Calculated properties

We ran ωB97M-V/SMD//B3LYP-D4 on the intermediate in aqueous H3PO4 cleavage of the Si-N bond of Si(OH)3-NHSiH3, a Si3N4 cluster model (2 further explicit waters, etchant at 1 mol/L, associative path; at this point: adduct) and found that its bond order (Wiberg) of the Si–N linkage to the departing fragment is 0.40, its IAO atomic charge at the Si centre is 1.85 e and its q_IAO(leaving N) is -0.94 e.
We ran ωB97M-V/SMD//B3LYP-D4 on the third intermediate in the aqueous cleavage of the Si-N bond of Si(NHSiH3)(NH2)2-NHSiH3 (a cluster model of silicon nitride) by HF with HCl (3 further explicit waters, etchant at 1 mol/L, its parts already together, associative path; at this point: adduct) and found that its bond order (Wiberg) of the Si–N linkage to the departing fragment is 0.43, its IAO atomic charge at the Si centre is 1.77 e and its q_IAO(leaving N) is -0.92 e.
When the first transition state in the aqueous cleavage of the Si-N bond of Si(CH3)2(NH2)-NHSiH3 (a cluster model of SiCN) by H3PO4 with H3O⁺ (3 further explicit waters, etchant at 1 mol/L, its parts already together, associative path; at this point: Si-O forms) is calculated with ωB97M-V/SMD//B3LYP-D4 (remark: the vibrations don't confirm a saddle), the bond order (Wiberg) of the Si–N linkage to the departing fragment is 0.81, the IAO atomic charge at the Si centre is 1.60 e, the q_IAO(leaving N) is -1.16 e and the WBI of the forming Si–O bond is 0.05.
We ran ωB97M-V/SMD//B3LYP-D4 on the fifth transition state in the aqueous cleavage of the Si-N bond of Si(NHSiH3)(NH2)2-NHSiH3 (a cluster model of silicon nitride) by H2F3⁻ (3 further explicit waters, etchant at 1 mol/L, associative path; at this point: H transfer) and found that its bond order (Wiberg) of the Si–N linkage to the departing fragment is 0.46, its IAO atomic charge at the Si centre is 1.79 e and its q_IAO(leaving N) is -0.95 e.
We ran ωB97M-V/SMD//B3LYP-D4 on the third intermediate in the aqueous cleavage of the Si-N bond of SiF3-NHCH3 (a cluster model of SiCN) by water (helped by H3PO4) (3 further explicit waters, etchant at 1 mol/L, associative path; at this point: adduct) and found that its bond order (Wiberg) of the Si–N linkage to the departing fragment is 0.47, its IAO atomic charge at the Si centre is 1.94 e and its q_IAO(leaving N) is -0.62 e.
When the first transition state in the aqueous cleavage of the Si-N bond of Si(NHSiH3)F2-NHSiH3 (a cluster model of silicon nitride) by HF2⁻ with NH4⁺ (3 further explicit waters, etchant at 1 mol/L, its parts already together, associative path; at this point: Si-F forms) is calculated with ωB97M-V/SMD//B3LYP-D4, the bond order (Wiberg) of the Si–N linkage to the departing fragment is 0.79, the IAO atomic charge at the Si centre is 1.95 e, the q_IAO(leaving N) is -1.20 e and the WBI of the forming Si–F bond is 0.06.
We ran ωB97M-V/SMD//B3LYP-D4 on the intermediate in the aqueous cleavage of the Si-N bond of Si(NH2)3-NH2 (a cluster model of silicon nitride) by water (no further explicit waters, etchant at 1 mol/L, associative path; at this point: adduct) and found that its bond order (Wiberg) of the Si–N linkage to the departing fragment is 0.33, its IAO atomic charge at the Si centre is 1.72 e, its q_IAO(leaving N) is -0.77 e and its WBI of the newly formed Si–O bond is 0.59.
When the second transition state in the aqueous cleavage of the Si-N bond of SiF2-NH in the ring SiF2NH(SiH2NH)3 (a cluster model of silicon nitride) by OH⁻ (3 further explicit waters, etchant at 1 mol/L, associative path; at this point: 2 H transfers) is calculated with ωB97M-V/SMD//B3LYP-D4, the bond order (Wiberg) of the Si–N linkage to the departing fragment is 0.77, the IAO atomic charge at the Si centre is 1.86 e and the q_IAO(leaving N) is -1.19 e.
We ran ωB97M-V/SMD//B3LYP-D4 on the fourth transition state in the aqueous cleavage of the Si-N bond of Si(OSiH3)2(NH2)-NHSiH3 (a cluster model of silicon oxynitride) by HF2⁻ with NH4⁺ (3 further explicit waters, etchant at 1 mol/L, its parts already together, associative path; at this point: Si-N breaks) and found that its bond order (Wiberg) of the Si–N linkage to the departing fragment is 0.06, its IAO atomic charge at the Si centre is 1.93 e and its q_IAO(leaving N) is -1.00 e.
We ran ωB97M-V/SMD//B3LYP-D4 on TS1 of Si-N scission by HF(aq) (silicon nitride modeled as the cluster Si(NH2)3-NH2) (6 further explicit waters, etchant at 1 mol/L, associative path; at this point: Si-F forms) and found that its bond order (Wiberg) of the Si–N linkage to the departing fragment is 0.56, its IAO atomic charge at the Si centre is 1.76 e, its q_IAO(leaving N) is -0.78 e and its WBI of the forming Si–F bond is 0.15.
When the third transition state for hydrolysis of the Si-N bond of Si(CH2SiH3)(OH)2-NHSiH3, a cluster model of SiCN, by water assisted by NH3 in aqueous solution (3 further explicit waters, etchant at 1 mol/L, associative path; at this point: Si-N breaks) is calculated with ωB97M-V/SMD//B3LYP-D4, the bond order (Wiberg) of the Si–N linkage to the departing fragment is 0.22, the IAO atomic charge at the Si centre is 1.77 e and the q_IAO(leaving N) is -0.96 e.
When the fifth transition state in the aqueous cleavage of the Si-N bond of Si(OSiH3)2(NH2)-NHSiH3 (a cluster model of silicon oxynitride) by water (helped by NH3) (3 further explicit waters, etchant at 1 mol/L, associative path; at this point: Si-N breaks) is calculated with ωB97M-V/SMD//B3LYP-D4, the bond order (Wiberg) of the Si–N linkage to the departing fragment is 0.25, the IAO atomic charge at the Si centre is 1.82 e and the q_IAO(leaving N) is -0.95 e.
When the first transition state in the aqueous cleavage of the Si-N bond of Si(NH2)2(OH)-NH2 (a cluster model of silicon nitride) by F⁻ with NH4⁺ (3 further explicit waters, etchant at 1 mol/L, its parts already together, associative path; at this point: Si-F forms) is calculated with ωB97M-V/SMD//B3LYP-D4, the bond order (Wiberg) of the Si–N linkage to the departing fragment is 0.50, the IAO atomic charge at the Si centre is 1.80 e, the q_IAO(leaving N) is -0.78 e and the WBI of the forming Si–F bond is 0.16.
We ran ωB97M-V/SMD//B3LYP-D4 on the fifth transition state in the aqueous cleavage of the Si-N bond of Si(NH2)3-NHSiH3 (a cluster model of silicon nitride) by HF with H3PO4 (3 further explicit waters, etchant at 1 mol/L, its parts already together, associative path; at this point: Si-N breaks) and found that its bond order (Wiberg) of the Si–N linkage to the departing fragment is 0.04, its IAO atomic charge at the Si centre is 1.87 e and its q_IAO(leaving N) is -1.03 e.
We ran ωB97M-V/SMD//B3LYP-D4 on the first intermediate in the aqueous cleavage of the Si-N bond of Si(NHSiH3)(NH2)2-NHSiH3 (a cluster model of silicon nitride) by HF2⁻ with NH4⁺ (3 further explicit waters, etchant at 1 mol/L, its parts already together, associative path; at this point: adduct) and found that its bond order (Wiberg) of the Si–N linkage to the departing fragment is 0.75, its IAO atomic charge at the Si centre is 1.75 e, its q_IAO(leaving N) is -1.18 e and its WBI of the newly formed Si–F bond is 0.45.
We ran ωB97M-V/SMD//B3LYP-D4 on the second transition state in the aqueous cleavage of the Si-N bond of Si(NHSiH3)(OH)2-NHSiH3 (a cluster model of silicon nitride) by water (helped by NH3) (3 further explicit waters, etchant at 1 mol/L, associative path; at this point: H transfer) and found that its bond order (Wiberg) of the Si–N linkage to the departing fragment is 0.51, its IAO atomic charge at the Si centre is 1.78 e and its q_IAO(leaving N) is -1.07 e.
When the second intermediate in the aqueous cleavage of the Si-N bond of Si(NH2)F2-NHSiH3 (a cluster model of silicon nitride) by HF with HCl (3 further explicit waters, etchant at 1 mol/L, its parts already together, associative path; at this point: adduct) is calculated with ωB97M-V/SMD//B3LYP-D4, the bond order (Wiberg) of the Si–N linkage to the departing fragment is 0.58, the IAO atomic charge at the Si centre is 2.01 e and the q_IAO(leaving N) is -0.99 e.
When intermediate 2 for water attack cleaving the Si–N bond of Si(NHSiH3)(NH2)2–NH2, a cluster model of silicon nitride, in aqueous solution (3 further explicit waters, in pure water, associative path; at this point: adduct) is calculated with ωB97M-V/SMD//B3LYP-D4, the bond order (Wiberg) of the Si–N linkage to the departing fragment is 0.37 and the WBI of the newly formed Si–O bond is 0.57.
When the third transition state in the aqueous cleavage of the Si-N bond of SiCl(OH)2-NHSiH3 (a cluster model of nitride with leftover Cl) by HF with H3PO4 (3 further explicit waters, etchant at 1 mol/L, its parts already together, associative path; at this point: Si-F forms and 2 H transfers) is calculated with ωB97M-V/SMD//B3LYP-D4, the bond order (Wiberg) of the Si–N linkage to the departing fragment is 0.51, the IAO atomic charge at the Si centre is 1.72 e, the q_IAO(leaving N) is -0.94 e and the WBI of the forming Si–F bond is 0.15.
We ran ωB97M-V/SMD//B3LYP-D4 on the first intermediate in the aqueous cleavage of the Si-N bond of SiF3-NHSi(CH3)3 (a cluster model of SiCN) by water (helped by H3PO4) (3 further explicit waters, etchant at 1 mol/L, associative path; at this point: adduct) and found that its bond order (Wiberg) of the Si–N linkage to the departing fragment is 0.79, its IAO atomic charge at the Si centre is 1.96 e, its q_IAO(leaving N) is -1.17 e and its WBI of the newly formed Si–O bond is 0.44.
When the second saddle point on the path by which water, aided by H3PO4, cleaves the Si–N bond of the SiCN model compound Si(OH)3-N(CH3)SiH3 in aqueous solution (3 further explicit waters, etchant at 1 mol/L, associative path; at this point: H transfer) is calculated with ωB97M-V/SMD//B3LYP-D4, the bond order (Wiberg) of the Si–N linkage to the departing fragment is 0.41, the IAO atomic charge at the Si centre is 1.84 e and the q_IAO(leaving N) is -0.78 e.
We ran ωB97M-V/SMD//B3LYP-D4 on the first intermediate in the aqueous cleavage of the Si-N bond of Si(OSiH3)(NH2)2-NHSiH3 (a cluster model of silicon oxynitride) by water (helped by NH3) (3 further explicit waters, etchant at 1 mol/L, associative path; at this point: adduct) and found that its bond order (Wiberg) of the Si–N linkage to the departing fragment is 0.74, its IAO atomic charge at the Si centre is 1.74 e and its q_IAO(leaving N) is -1.18 e.